MACE-MPA-0 (machine-learned potential) gives Hg1 Mg2 S3 [P3m1, trigonal] a bulk modulus of 54 GPa. DFT-r2SCAN predicts that Al1 As1 P1 Sb1 [R3m, rhombohedral] (remark: doubtful: it includes the strain energy of another functional's geometry) has a formation enthalpy of -0.14 eV/atom. DFT-r2SCAN predicts that Fe5 Mn2 [R$\bar{3}$m, rhombohedral] (+1.5% uniaxial strain along [0001]) (remark: doubtful) has a DOS near E$_F$ (about ±0.2 eV) of 1.704 states/eV per atom. HSEsol gives orthorhombic Li$_2$NiO$_2$ a calculated minimum direct energy gap of 4.041 eV. DFT-PBE gives O2 V1 [Fm$\bar{3}$m, cubic] a formation enthalpy of -1.98 eV/atom. As measured, V2O4 (α, P21/c) has a formation enthalpy of -341.1 kcal/mol (298 K). LAK predicts that Cl3 I3 Rb2 Sr2 [Pmmm, orthorhombic] has a reciprocal of the direction-averaged inverse hole effective mass of 2.132 m_e. DFT-PBE gives Ag3 Zn2 [R$\bar{3}$m, rhombohedral] a cell volume per atom of 16.8 Å3/atom. rVV10 gives Mn2CoNi [Pmmm] (at 12 GPa) a net magnetization of 0.03 μ_B/atom.